* one Ir atom on free-standing monolayer 1H-WSe2 with O in place of one Se of the upper face, where it lands from below: r2SCAN+rVV10 (remark: this method missed its lab check) height relative to the layer mid-plane (negative below) -2.71 Å
* Ag single atom on a free-standing 1H-MoSe2 monolayer with a single O-for-Se substitution in the top Se layer, in its adsorbed configuration, reached from the upper face: r2SCAN+rVV10 (remark: this method missed its lab check) height relative to the layer mid-plane (negative below) 3.29 Å
* one Li atom on substrate-free monolayer 1H-WSe2 with one vacant W site, TS for passing through the sheet: r2SCAN+rVV10 height relative to the layer mid-plane (negative below) 2.18 Å, QB(Li) 0.87 e, Hirshfeld atomic spin moment, Li 0.00 Bohr magnetons, net spin magnetization 1 Bohr magnetons, shortest lithium–selenium distance 2.30 Å, structural deformation energy of the sheet 0.52 eV
* one Ta adatom on free-standing monolayer 1T-PtSe2 with one Pt vacancy, TS for passing through the sheet: r2SCAN+rVV10 height relative to the layer mid-plane (negative below) -0.20 Å, QB(Ta) 1.74 e, Hirshfeld atomic spin moment, Ta 0.31 Bohr magnetons, net spin magnetization 1 Bohr magnetons, shortest tantalum–selenium distance 2.42 Å, shortest tantalum–platinum distance 3.00 Å
* one Zn atom on free-standing monolayer 1H-MoS2 with one S vacancy in the upper face, where it lands from below: r2SCAN+rVV10 (remark: this method missed its lab check) height relative to the layer mid-plane (negative below) -4.12 Å
* single Mg atom on freestanding h-BN monolayer with a 21.8° tilt grain boundary of pentagon-heptagon (5-7) pairs containing B-B bonds, adatom site after deposition from below: r2SCAN+rVV10 (remark: this method missed its lab check) height relative to the layer mid-plane (negative below) -3.44 Å
* single Na atom on freestanding InSe monolayer with one Se vacancy in the top Se layer, in its adsorbed configuration, reached from the upper face: r2SCAN+rVV10 (remark: this method missed its lab check) height relative to the layer mid-plane (negative below) 4.41 Å
* Pt/1H-MoS2 monolayer with one upper-face S monovacancy (one Pt atom, no substrate), in its adsorbed configuration, reached from the upper face: r2SCAN+rVV10 (remark: this method missed its lab check) height relative to the layer mid-plane (negative below) 1.81 Å